Computed values

Crystal	Symmetry	System	Method	Lattice constant a [Å]	Lattice constant b [Å]	Lattice constant c [Å]	Mean distance from the doped site to its 6 nearest neighbours [Å]	Change in volume per atom [%]
P3Se2TeY6	P-1	Cl-for-P substitution (ClP) (site 2 of 2), 1/9 substitution	r²SCAN	4.065	8.269	9.199	2.996	0.102